MS-PBEl predicts that PdNb2 (space group P4/nmm) has a volume of 16.8 Å³ per atom. HSE06+D3 predicts that AlInTe3 (space group P21/m) ([010]–[001] shear strain: +2.4%) has a lowest optical phonon at the zone centre (negative if imaginary) of 13.70 cm⁻¹. HSE06 gives TiSiO4 (space group I-4) ((001) plane strained biaxially by +3%, remaining dimensions unchanged) a calculated smallest direct gap of 5.687 eV. LDA+SOC predicts that MgAgZn2 (space group P4/mmm) has a density of states within about 0.2 eV of the Fermi level of 0.292 states/eV per atom and a mean Fermi velocity of 11.49 10⁵ m/s.